According to transition-state theory on RPBE//r2SCAN+rVV10, the reaction C2H2(g) → C2H2* (addition to dangling bonds; one C atom bonds to each site) at two top atoms that surface each other across a trough (bare Si and bare Si) on otherwise H-terminated Si(110) (1.25 nm² supercell) (remark: r2SCAN+rVV10 missed its lab check on barriers) has a common logarithm of the barrier-crossing frequency per free site, in s⁻¹, from the gas at 1 Torr and 400 °C of 2.3, a common logarithm of the barrier-crossing frequency per free site, in s⁻¹, from the gas at 1 Torr and 600 °C of 2.8, a common logarithm of the barrier-crossing frequency per free site, in s⁻¹, from the gas at 1 Torr and 800 °C of 3.2 and a common logarithm of the barrier-crossing frequency per free site, in s⁻¹, from the gas at 1 Torr and 1000 °C of 3.5.
According to transition-state theory on HSE06-D3(BJ)//r2SCAN+rVV10 with a CCSD(T) cluster correction, the reaction O-H* + AlHMe2 → O-AlMe2* + H2 (first ligand exchange) on (101) face of α-cristobalite (SiO₂) bearing 4.9 single silanols (≡Si–OH) per square nanometre (cell area 1.63 nm²) (remark: r2SCAN+rVV10 missed its lab check on barriers) has a common logarithm of the reaction rate in s⁻¹ per open site under 1 Torr of reactant gas at 300 °C of 4.8, a common logarithm of the reaction rate in s⁻¹ per open site under 1 Torr of reactant gas at 400 °C of 4.0, a log10 of the rate constant (s⁻¹) for reaction from the adsorbed state at 100 °C of 3.6, a log10 of the rate constant (s⁻¹) for reaction from the adsorbed state at 200 °C of 5.5, a log10 of the rate constant (s⁻¹) for reaction from the adsorbed state at 300 °C of 6.8 and a log10 of the rate constant (s⁻¹) for reaction from the adsorbed state at 400 °C of 7.7.